First-principles data

SnSi [P2₁] was studied in r2SCAN meta-GGA (remark: doubtful: it includes the strain energy of another functional's geometry), where its formation energy from the elements equals 0.33 eV/atom.
Within r²SCAN+rVV10, RhTaO₄ [P2/c] is found to have a formation energy from the elements of -2.21 eV/atom.
Ag2SiSe3 [P21/c] was studied in r²SCAN+rVV10 (remark: doubtful: it includes the strain energy of another functional's geometry), where its formation energy from the elements equals -0.30 eV/atom.
InAlP₂ [Cm] was studied in PET-MAD-S 1.6 (machine-learned potential), where its formation energy from the elements equals -0.54 eV/atom.
Within PET-OMat-S (machine-learned potential), Nb₅AlSn₂ [I4/mcm] is found to have a formation energy from the elements of -0.23 eV/atom.
Pd₂PtSn₂ [Cmc2₁] was studied in HSE06 hybrid DFT (remark: doubtful: it includes the strain energy of another functional's geometry), where its formation energy from the elements equals -0.67 eV/atom.
Ca4ZnAl [P4/mmm] was studied in DFT-LDA (remark: doubtful: it includes the strain energy of another functional's geometry), where its formation energy from the elements equals -0.16 eV/atom.
Mg₅In₆Ga [Immm] was studied in DFT (PBEsol), where its formation energy from the elements equals -0.10 eV/atom.
Cs₂LaAgI₆ [P-3m1] was studied in MACE-MPA-0 (machine-learned potential), where its formation energy from the elements equals -1.46 eV/atom.
Ti₈Al₂C₃N₃ [P3m1] was studied in r2SCAN meta-GGA, where its formation energy from the elements equals -1.30 eV/atom.
MgYHgTl [F-43m] was studied in vdW-DF3-opt1 (remark: doubtful: it includes the strain energy of another functional's geometry), where its formation energy from the elements equals -0.42 eV/atom.
Within DFT (PBEsol), HNiOCl [R3m] is found to have a formation energy from the elements of -0.79 eV/atom.